Simulation summary

r2SCAN predicts that Cd4BeTe5 (R3m) has a lowest optical phonon at the zone centre (negative if imaginary) of 21.79 cm⁻¹, a mean electronic relative permittivity of 7.389 and a long-wavelength refractive index (mean over directions) of 2.718.
r2SCAN predicts that CsRbLi2I4 (Imm2) (-2% biaxial strain in the (100) plane) has a volume of 40.7 Å³/atom.
r2SCAN predicts that magnesium boronitride (Mg3BN3) (P6_3/mmc) (+1.6% (10-10) biaxial strain) has an energy relative to the unstrained cell of 3.799 meV/atom and a mean in-plane stress, positive in tension of 3.037 GPa.
PBEsol gives CdMoF6 (R-3) (remark: doubtful: two programs disagree under PBEsol) a volume of 15.5 Å³/atom.
r²SCAN+D3(BJ)-ATM predicts that Al2Ir3Ta (P4/mmm) has a density of states within about 0.4 eV of the Fermi level of 0.277 states/eV per atom.
r2SCAN gives HgGa7 (Fm-3m) a density of states within about 0.2 eV of the Fermi level of 0.363 states/eV per atom.
r2SCAN predicts that AuSr2O2Cl (R-3m) has an electron effective mass of 0.64 m_e.
DSH predicts that IrCsTe2 (P6_3/mmc) has a calculated band gap of 1.63 eV.
MACE-MPA-0 (machine-learned potential) predicts that ZnCo4V3 (R-3m) has a bulk modulus of 174 GPa.
r2SCAN gives AlInMgO4 (R3m) (uniaxial strain ε = +1% along [0001]) a mean transverse strain of -0.289 %.
PBEsol gives AgAl2S3I (Cm) (on the lattice of AgGa2S3I) (remark: without LO-TO splitting) a highest zone-center phonon of 453 cm-1.
r²SCAN+rVV10 gives Zn3Zr2Nb (P4/mmm) a formation energy of -0.20 eV/atom.
r²SCAN+D3(BJ)-ATM gives scandium orthoniobate (ScNbO4) (C2/m) (+0.8% (001) biaxial strain) a volume of 13.8 Å³/atom.
r2SCAN predicts that FrRb2TaO4 (I-42m) (+2% biaxial strain in the (001) plane) has an energy relative to the unstrained cell of 2.781 meV/atom and a mean in-plane stress, positive in tension of 0.950 GPa.
B3PW91 gives TlCdN3O6 (R3) a calculated smallest direct gap of 4.154 eV.
r2SCAN predicts that BaSrAg2P2 (P-3m1) (-3.6% biaxial strain in the (0001) plane, other dimensions held) (remark: without LO-TO splitting) has a highest zone-center phonon of 282 cm-1.